First-principles data

r2SCAN gives an O atom (bonded to 2 In and 1 Ga; to 3 In and 1 Ga without the defect; 2.63 Å from the defect) at an O vacancy holding one H (charge +1; as H on metal; the missing O was bonded to 1 In, 2 Ga and 1 Zn; nearest metals Ga at 1.8 Å, Zn at 2.1 Å, In at 2.3 Å, Ga at 2.3 Å and Ga at 3.4 Å) in amorphous-phase InGaZnO₄ (remark: not checked against measurements; a learned potential made the glass; without the cell's charged background, about 0.2 eV higher per unit of positive charge; with the core hole its sign may differ) an initial-state ΔBE(O 1s) vs. the O mean in the defect-free film of 0.03 eV and a defect-induced initial-state shift in the O 1s binding energy of the same atom of -0.31 eV.
r²SCAN+rVV10 gives (3-aminopropyl)triethoxysilane adsorbed on amorphous SiO2 with 2.1 OSiMe3 and 2.1 OH per nm² (coverage 0.69 per nm², intact) (remark: distant slab atoms move, so it may depend on the cell's size; one small patch, and a learned potential made the glass; the surface is metastable, as it has a lower form) an energy cost of deforming the surface to its adsorbed geometry of 0.42 eV, an adsorbate contribution to the deformation energy of 0.02 eV, an adsorbate-surface interaction energy relative to the deformed fragments of -1.72 eV and a nonlocal correlation contribution to the adsorption energy (dispersion) of -0.70 eV.